crystal & symmetry & case & functional & result \\
\hline
NbN & Fm-3m & on the lattice of ZrN & WC & density of states within about 0.2 eV of the Fermi level 0.573 states/eV per atom \\
MoReS4 & Cm & +1% biaxial strain in the (100) plane, other dimensions held & PBE+D3(BJ) & density of states within about 0.2 eV of the Fermi level 0.479 states/eV per atom; energy relative to the unstrained cell 2.094 meV/atom; mean in-plane stress, positive in tension 1.977 GPa \\
Cu3SbSe4 & I-42m & +4.5% shear strain between [110] and [001] & DFT-PBE & density of states within about 0.2 eV of the Fermi level 0.385 states/eV per atom; energy relative to the unstrained cell 4.211 meV/atom; shear stress 1.248 GPa \\
LiAuSb & P4/nmm & -2% biaxial strain in the (100) plane & DFT-PBEsol & density of states within about 0.2 eV of the Fermi level 0.468 states/eV per atom; energy relative to the unstrained cell 4.597 meV/atom; mean in-plane stress, positive in tension -1.660 GPa \\
A15 Mo3Ga & Pm-3n & at 1.5 GPa & DFT (LDA) & density of states within about 0.2 eV of the Fermi level 0.436 states/eV per atom \\
AlVAs2I2 & Cm & - & SCAN & density of states within about 0.2 eV of the Fermi level 0.145 states/eV per atom; spin polarisation near the Fermi level -10.05 %; largest spin moment on one atom 1.094 μB \\
CoNiSi4 & R-3m & +0.75% uniaxial strain along [0001] & DFT-PBEsol & density of states within about 0.2 eV of the Fermi level 0.180 states/eV per atom; energy relative to the unstrained cell 0.622 meV/atom; uniaxial stress, positive in tension 2.171 GPa \\
AlRuN2 & R-3m & - & DFT-PBEsol & density of states within about 0.2 eV of the Fermi level 0.606 states/eV per atom; mean Fermi velocity 2.895 10⁵ m/s \\